r²SCAN+rVV10//rev-vdW-DF2 gives the reaction Mo((CH3)3CN)(N(CH3)2)2* → Mo((CH3)3CN)(N(CH3)2)* + N(CH3)2* on Mo(321) (remark: the same calculation in rev-vdW-DF2 missed its lab check) a transition-state energy relative to the adsorbed reactant of 0.27 eV.
rev-vdW-DF2 predicts that P in place of one Ru atom 4.6 Å below the Ru(10-10) surface has a perpendicular height of phosphorus measured from the outermost atoms of the clean surface of -4.65 Å, a displacement Δr of P from its nominal lattice site of 0.06 Å, a nearest-neighbor P–Ru distance of 2.60 Å, a Bader charge on P of -0.27 e and a largest shift in a host atom's position of 0.04 Å.
r²SCAN-D4/SMD//B3LYP-D4 gives the aqueous cleavage of the Si-Ge bond of SiH2(OH)-GeH3 (a cluster model of SiGe) by water (3 further explicit waters, in pure water, associative path) (remark: this method missed its lab check; in ωB97M-V/SMD it lies below a neighboring minimum, so is no barrier from that side) a free energy of TS1 with respect to the isolated reactants at 25 °C (Si–O formation with 2 H transfers) of 65.8 kJ mol⁻¹ and a free energy of the second transition state (Si–Ge bond breaking) relative to the isolated reactants at 25 °C of 74.8 kJ mol⁻¹.
harmonic transition-state theory on rev-vdW-DF2 predicts that the surface reaction between Zn(C₂H₅)* and RhCl₃* giving Zn(C₂H₅)Cl* and RhCl₂* on rhodium (111) (remark: this method missed its lab check on barriers; only an estimate, as no saddle converged; a reactant or product has no intact minimum) has a 200 °C forward rate constant per site at unit coverages, log10(k/s⁻¹) of 12.0, a 300 °C forward rate constant per site at unit coverages, log10(k/s⁻¹) of 12.0 and a 400 °C forward rate constant per site at unit coverages, log10(k/s⁻¹) of 12.1.
transition-state theory on r²SCAN+rVV10 gives the reaction C2H5* + H* → C2H6(g) (recombinative desorption) at two bonded surface atoms (Al-C2H5 and N-H) on otherwise bare AlN(101̄0) (1.23 nm² slab cell) (remark: this method missed its lab check on barriers) a common logarithm of the reaction rate constant over the barrier (s⁻¹) at T = 1100 °C of 6.9, a common logarithm of the reaction rate constant over the barrier (s⁻¹) at T = 1350 °C of 8.0 and a common logarithm of the reaction rate constant over the barrier (s⁻¹) at T = 1600 °C of 8.7.
harmonic transition-state theory on RPBE//rev-vdW-DF2 predicts that the elementary step CH₂NC* + O* → CHNC* + OH* on Ni(111) has a 200 °C forward rate constant per site at unit coverages, log10(k/s⁻¹) of -6.2, a 300 °C forward rate constant per site at unit coverages, log10(k/s⁻¹) of -3.0, a 400 °C forward rate constant per site at unit coverages, log10(k/s⁻¹) of -0.8 and a log10 of the reverse rate constant in s⁻¹ at 300 °C, per site at unit coverages of 4.4.
scalar-relativistic Hartree-Fock gives a free pair of neutral xenon and mercury atoms (lowest state found, impact parameter b = 0, vs. Ecm) (remark: not checked against measurements) an internuclear separation at closest approach for E = 1 eV of 2.891 Å, an internuclear separation at closest approach for E = 3 eV of 2.440 Å, an internuclear separation at closest approach for E = 10 eV of 1.993 Å, an internuclear separation at closest approach for E = 30 eV of 1.647 Å, an internuclear separation at closest approach for E = 100 eV of 1.317 Å and an internuclear separation at closest approach for E = 300 eV of 1.053 Å.
HSE06 ΔSCF on r²SCAN geometries predicts that the Ti_Si–Hᵢ pair in beta-silicon nitride (charge -1, atom: Si with 4 N at 1.65 to 1.74 Å, 3.0 Å from the defect) (remark: such values missed their lab check; the frozen core may make Si's shifts 10 to 20% too large) has a ΔBE(Si 2p) vs. defect-free bulk of -1.00 eV.
PBE0-D3(BJ)//ωB97X-D3(BJ) predicts that the loss of PF₃ from Mo(PF₃)₄ to give Mo(PF₃)₃ in the gas phase (remark: not checked against measurements) has a bond dissociation energy (BDE) at 0 K of 1.58 eV.
r²SCAN+rVV10 gives the reaction [C4H9S]* + MoO2Cl2 → Cl* + [C4H9S]MoO2Cl at a full inhibitor layer of butanethiol (bound by BuSH + OH* → C4H9S* + H2O; 4.1 per nm²), less one molecule per cell, on Mo native oxide, modeled as a-MoO₃ with 4.1 OH/nm² (lateral cell area: 1.46 nm²) (remark: not checked against measurements; in the adsorbed product the ligand only bridges to the surface; one patch of a glass that a learned potential made) a reaction energy from the separated reactants to the adsorbed products of -0.02 eV.
r²SCAN+rVV10 predicts that a free-standing (101) slab of tetragonal (P42/nmc) Hf₀.₅Zr₀.₅O₂ with 5 cation layers (Miller indices referred to a 3.6 × 3.6 × 5.2 Å cell, alternating Hf and Zr planes, under +1.5% biaxial strain, clean surfaces) (remark: this method missed its lab check; it may have no barrier to the lower form; only metastable) has a (d_1,2 − d_bulk)/d_bulk for cation planes numbered from the +P face of -1.1 %, a (d_2,3 − d_bulk)/d_bulk for cation planes numbered from the +P face of -0.2 %, a (d_3,4 − d_bulk)/d_bulk for cation planes numbered from the +P face of 0.0 % and a (d_4,5 − d_bulk)/d_bulk for cation planes numbered from the +P face of -1.0 %.
r²SCAN+rVV10 predicts that a free-standing (001) slab of tetragonal (P42/nmc) HfO₂ with 6 cation layers (hkl in the 3.6 × 3.6 × 5.2 Å cell setting, 1 HCl/25 Å² adsorbed on each face) (remark: not checked against measurements; the film left that phase as it relaxed, and what it became depends on the search; sensitive to the arrangement of H) has a bulk-referenced out-of-plane strain between cation planes 1 and 2 (labeled from the higher-vacuum-level side) of 2.9 %, a bulk-referenced out-of-plane strain between cation planes 2 and 3 (labeled from the higher-vacuum-level side) of 2.7 %, a bulk-referenced out-of-plane strain between cation planes 3 and 4 (labeled from the higher-vacuum-level side) of 2.6 %, a bulk-referenced out-of-plane strain between cation planes 4 and 5 (labeled from the higher-vacuum-level side) of 2.6 % and a bulk-referenced out-of-plane strain between cation planes 5 and 6 (labeled from the higher-vacuum-level side) of 1.7 %.
PBE0-D3(BJ)//ωB97X-D3(BJ) predicts that the gas-phase dissociative electron attachment e⁻ + InMe(AsH3) → In(AsH3)⁻ + CH3 (remark: not checked against measurements) has a thermodynamic threshold energy at 0 K of 1.68 eV.
ωB97M-V/SMD//B3LYP-D4 with 12 explicit outer waters gives aqueous-phase [Ge(C₃H₄O₃)(OH)₂(H₂O)] (trigonal bipyramidal, singlet, ligand bound by 1 alcohol O and 1 carboxyl O; ligand, in any protonation state: L-lactate) a net intrinsic atomic orbital charge of the outer-sphere water molecules of 0.17 e.
DD-RSH-CAM predicts that Ga_Ti in tetragonal BTO (P4mm) (remark: the perfect host is probably unstable at 0 K; this method missed its lab check) has a trap level Et − Ev (+1/-1) of 0.99 eV and a trap depth Ec − Et (+1/-1) of 3.36 eV.
r²SCAN+rVV10 gives the reaction O-H* + SiH3(NiPr2) → O-SiH3* + HNiPr2 (first ligand exchange) on α-cristobalite SiO2(101) with 4.9 single silanols per nm² (1.63 nm² cell) a Bader charge of reacting O (TS) of -1.59 e, a Bader charge of reacting H (TS) of 0.49 e, a Bader charge of reacting Si (TS) of 2.88 e and a Bader charge of reacting N (TS) of -1.34 e.
r²SCAN-D4//PBE0-D3(BJ) gives the gas-phase reaction cyclo[CH2CH2CH2CH2CH2CH2] → cyclo[CH2CH2CH2CH2CHCH] + H2 (remark: not checked against measurements) a ΔrH(298 K) of 121.6 kJ mol⁻¹.
PBEsol + dilute-defect thermodynamics gives Al3Nb (I4/mmm) (0.2 at.% excess Nb, D022 structure) (remark: the same calculation in r2SCAN missed its lab check on diffusion in compounds) a total effective activation energy (vacancy formation plus migration) for diffusion perpendicular to the c axis by Al vacancies at 300 °C of 2.44 eV, an apparent basal-plane diffusion activation energy at 300 °C, Al antisite–vacancy complex mechanism, formation plus migration of 11.83 eV, an apparent basal-plane diffusion activation energy at 300 °C, Nb antisite–vacancy complex mechanism, formation plus migration of 2.53 eV and a Q_eff (E_f + Em) for diffusion via Al interstitials, ⊥ c, 300 °C of 5.31 eV.
r²SCAN+rVV10//rev-vdW-DF2 predicts that the reaction SiFCH3* → SiCH3* + F* on Co/Si-terminated CoSi(100) (remark: not checked against measurements; the slab's lower magnetic state isn't used) has a ΔrE for separately adsorbed species of 0.14 eV.
DFT (LDA) predicts that polar orthorhombic Hf₀.₅Zr₀.₅O₂ (space group 29) with cation-site Fe at 6.25% and compensating O vacancies on 1.56% of the O sublattice (at zero stress, single quasirandom Hf₁₅Zr₁₅Fe₂O₆₃ supercell without domain walls, tensor axes: 1 long axis, 3 along P (P = 0 in fluorite)) (remark: not checked against measurements) has a d33 piezoelectric coefficient of -3.3 pm/V, a d31 piezoelectric coefficient of -3.3 pm/V, a d32 piezoelectric coefficient of -2.7 pm/V, a d15 piezoelectric coefficient of -3.4 pm/V, a d24 piezoelectric coefficient of 9.0 pm/V and a d33,f piezo coefficient of a clamped thin film (c-axis direction) of -5.14 pm/V.
r²SCAN-D4//ωB97X-D3(BJ) gives gas-phase negative ion formation via e⁻ + SiOCl(OH) → SiO(OH)⁻ + Cl (remark: not checked against measurements) a thermodynamic threshold energy at 0 K of 2.09 eV.
rev-vdW-DF2 gives CH₃ adlayer on the Hf/N-terminated HfN(100) surface (simulation cell of 1.03 nm² in the surface plane) (remark: not checked against measurements) a mean energy of adsorption per adsorbed species at 9.7 nm⁻² (more negative = stronger binding, zero = unbound) of -2.06 eV and a mean energy of adsorption per adsorbed species at 10.7 nm⁻² (more negative = stronger binding, zero = unbound) of -1.87 eV.
DFT-HSE06 gives N_S in sphalerite (zinc sulphide) (ground-state structure at each charge state q) (remark: not checked against measurements) a hydrostatic strain-induced shift in formation energy for charge state q = -1 at ΔV/V = -1.5%, with EF at the valence band maximum of -143 meV, a hydrostatic strain-induced shift in formation energy for charge state q = -1 at ΔV/V = +1.5%, with EF at the valence band maximum of 136 meV, a strain-induced change in formation energy of the defect in charge state -1 with the Fermi level at the valence band maximum, most favourable orientation, (001) biaxial strain of -2% of -214 meV, a strain-induced change in formation energy of the defect in charge state -1 with the Fermi level at the valence band maximum, most favourable orientation, (001) biaxial strain of +2% of 55 meV, a change in defect formation energy at -1% strain under uniaxial stress along [110] for charge state -1, most favorable orientation, Fermi level at the VBM of -81 meV and a change in defect formation energy at +1% strain under uniaxial stress along [110] for charge state -1, most favorable orientation, Fermi level at the VBM of 13 meV.
DFT-r2SCAN predicts that an O atom (bonded to 2 In and 1 Ga; 2.76 Å from the defect) at an O vacancy holding two H (charge 0; as two H on metals; the missing O was bonded to 3 In and 1 Ga; nearest metals In at 2.2 Å, In at 2.2 Å, In at 2.2 Å, Ga at 2.3 Å and In at 3.1 Å) in amorphous In-Ga-Zn-O (In:Ga:Zn = 4:1:1) (remark: such values missed their lab check; a learned potential made the glass) has a C_Q(¹⁷O) of 4.65 MHz and a quadrupole asymmetry parameter η of 0.23.